Formula & Symmetry & Method & Result \\
\hline
Ti2ZnB2 & Cmmm & r2SCAN & quadrupole coupling size (Zn) 1.08 MHz; highest NQR line (Zn) 0.325 MHz; field gradient Vzz (B) 0.46 ×10²¹ V/m²; field gradient's asymmetry (B) 0.47; quadrupole coupling size (B) 0.447 MHz; highest NQR line (B) 0.231 MHz \\
F3 Nb1 O1 & P4₂/mnm, no. 136 & r²SCAN+rVV10 & quadrupole coupling size (O) 0.847 MHz; highest NQR line (O) 0.243 MHz \\
CuCrHfS4 & Cm & r2SCAN & quadrupole coupling size (Cr) 6.90 MHz; highest NQR line (Cr) 3.51 MHz; field gradient Vzz (Hf) 6.99 ×10²¹ V/m²; field gradient's asymmetry (Hf) 0.61; quadrupole coupling size (Hf) 569 MHz; highest NQR line (Hf) 117 MHz \\
VMoPd3 & C2/m & r2SCAN & quadrupole coupling size (Mo) 0.754 MHz; highest NQR line (Mo) 0.220 MHz \\
Ce2 O2 Se2 V1 & C2/m, no. 12 & r2SCAN & quadrupole coupling size (O) 1.06 MHz; highest NQR line (O) 0.314 MHz; field gradient Vzz (Se) 3.54 ×10²¹ V/m²; field gradient's asymmetry (Se) 0.84 \\
Co1 Ga4 Rh2 Sc1 & R3̄m, no. 166 & r2SCAN & quadrupole coupling size (Co) 3.59 MHz; highest NQR line (Co) 0.752 MHz; field gradient Vzz (Rh) -0.98 ×10²¹ V/m²; field gradient's asymmetry (Rh) 0.30 \\
Y2ScAlO & P4/mmm & r2SCAN & quadrupole coupling size (O) 0.548 MHz; highest NQR line (O) 0.164 MHz \\
Ga2 Ge1 Sc1 & P4/mmm, no. 123 & r2SCAN & quadrupole coupling size (Ga) 19.3 MHz; highest NQR line (Ga) 10.3 MHz; field gradient Vzz (Ge) 14.4 ×10²¹ V/m²; field gradient's asymmetry (Ge) 0.00; quadrupole coupling size (Ge) 68.3 MHz; highest NQR line (Ge) 11.4 MHz \\
Ca3 Cu2 Mn2 Sb4 & P3̄m1, no. 164 & r2SCAN & quadrupole coupling size (Cu) 35.7 MHz; highest NQR line (Cu) 17.8 MHz \\
Au1 Ge2 La1 Mg1 & I4̄m2, no. 119 & r2SCAN & quadrupole coupling size (Mg) 3.94 MHz; highest NQR line (Mg) 1.18 MHz; field gradient Vzz (Ge) -11.0 ×10²¹ V/m²; field gradient's asymmetry (Ge) 0.80; quadrupole coupling size (Ge) 52.3 MHz; highest NQR line (Ge) 8.24 MHz \\
Cu1 H1 & P6₃mc, no. 186 & r2SCAN & quadrupole coupling size (H) 0.0028 MHz; highest NQR line (H) 0.0021 MHz \\
C12H6O2S2 & P21/c & r²SCAN+rVV10 & quadrupole coupling size (S) 31.5 MHz; highest NQR line (S) 17.6 MHz \\
Cs2 Hf1 Li2 S4 & C2/m, no. 12 & r2SCAN & quadrupole coupling size (Li) 0.058 MHz; highest NQR line (Li) 0.030 MHz; field gradient Vzz (Hf) -15.2 ×10²¹ V/m²; field gradient's asymmetry (Hf) 0.62; quadrupole coupling size (Hf) 1235 MHz; highest NQR line (Hf) 254 MHz \\
Bi1 Cs1 F6 Rb1 & P3̄1c, no. 163 & r2SCAN & quadrupole coupling size (Rb) 13.6 MHz; highest NQR line (Rb) 6.81 MHz; field gradient Vzz (Bi) 7.42 ×10²¹ V/m²; field gradient's asymmetry (Bi) 0.00; quadrupole coupling size (Bi) 75.7 MHz; highest NQR line (Bi) 12.6 MHz \\
Nb2PdGa & P4/mmm & r2SCAN & quadrupole coupling size (Pd) 92.0 MHz; highest NQR line (Pd) 27.6 MHz; field gradient Vzz (Ga) -6.65 ×10²¹ V/m²; field gradient's asymmetry (Ga) 0.00; quadrupole coupling size (Ga) 27.5 MHz; highest NQR line (Ga) 13.8 MHz \\
Au1 La1 Se3 Sr1 & Pnma, no. 62 & r²SCAN+rVV10 & quadrupole coupling size (La) 11.3 MHz; highest NQR line (La) 2.43 MHz \\
Br3 Cs1 In1 Li1 & P2₁/m, no. 11 & r²SCAN+rVV10 & quadrupole coupling size (Li) 0.054 MHz; highest NQR line (Li) 0.029 MHz; field gradient Vzz (In) -6.03 ×10²¹ V/m²; field gradient's asymmetry (In) 0.15; quadrupole coupling size (In) 113 MHz; highest NQR line (In) 18.7 MHz \\
La2ScSbO7 & Imma & r2SCAN & quadrupole coupling size (Sb) 159 MHz; highest NQR line (Sb) 47.2 MHz \\
F12 H1 I2 K1 & I4/mcm, no. 140 & r2SCAN & quadrupole coupling size (H) 0.059 MHz; highest NQR line (H) 0.044 MHz; field gradient Vzz (I) -40.7 ×10²¹ V/m²; field gradient's asymmetry (I) 0.05; quadrupole coupling size (I) 677 MHz; highest NQR line (I) 203 MHz \\
As2 Pd6 Zn1 & C2/m, no. 12 & r2SCAN & quadrupole coupling size (As) 18.8 MHz; highest NQR line (As) 9.60 MHz \\
Bi4 S1 Y5 & I4/m, no. 87 & r²SCAN+rVV10 & quadrupole coupling size (S) 1.90 MHz; highest NQR line (S) 0.949 MHz \\
Cr2 La1 O8 Tl1 & P4/nnc, no. 126 & r2SCAN & quadrupole coupling size (O) 2.18 MHz; highest NQR line (O) 0.633 MHz \\
Na2Zn2O3 & P43212 & r2SCAN & quadrupole coupling size (Zn) 19.0 MHz; highest NQR line (Zn) 5.21 MHz \\
RhGa4Al & I4/mcm & r2SCAN & quadrupole coupling size (Al) 17.9 MHz; highest NQR line (Al) 5.36 MHz \\
Cu3 Ga1 La2 Sn4 & P4̄m2, no. 115 & r2SCAN & quadrupole coupling size (Ga) 21.2 MHz; highest NQR line (Ga) 10.6 MHz \\
Ge1 Pd1 Te1 & Pca2₁, no. 29 & r2SCAN & quadrupole coupling size (Ge) 41.7 MHz; highest NQR line (Ge) 6.86 MHz; field gradient Vzz (Te) -4.16 ×10²¹ V/m²; field gradient's asymmetry (Te) 0.38 \\
In1 La2 Sb4 & P4̄m2, no. 115 & r²SCAN+rVV10 & quadrupole coupling size (In) 54.5 MHz; highest NQR line (In) 9.09 MHz \\
Br1 Nd1 O1 & P4/nmm, no. 129 & r2SCAN & quadrupole coupling size (Br) 46.2 MHz; highest NQR line (Br) 23.1 MHz \\
Au1 Hg1 Rb1 S2 & P2/c, no. 13 & r²SCAN+rVV10 & quadrupole coupling size (S) 4.90 MHz; highest NQR line (S) 2.65 MHz \\
KSrTaS4 & P21/m & r²SCAN+rVV10 & quadrupole coupling size (Sr) 29.3 MHz; highest NQR line (Sr) 4.75 MHz; field gradient Vzz (Ta) -10.7 ×10²¹ V/m²; field gradient's asymmetry (Ta) 0.63; quadrupole coupling size (Ta) 822 MHz; highest NQR line (Ta) 169 MHz \\
Ba2 Ga6 Ir1 Ni1 & R3̄m, no. 166 & r2SCAN & quadrupole coupling size (Ni) 10.6 MHz; highest NQR line (Ni) 5.32 MHz; field gradient Vzz (Ga) -12.6 ×10²¹ V/m²; field gradient's asymmetry (Ga) 0.12; quadrupole coupling size (Ga) 52.2 MHz; highest NQR line (Ga) 26.2 MHz \\
Bi2 Na1 Nb1 O6 & P2₁/c, no. 14 & r2SCAN & quadrupole coupling size (Bi) 203 MHz; highest NQR line (Bi) 33.5 MHz; field gradient Vzz (Nb) 2.24 ×10²¹ V/m²; field gradient's asymmetry (Nb) 0.18; quadrupole coupling size (Nb) 17.3 MHz; highest NQR line (Nb) 2.88 MHz \\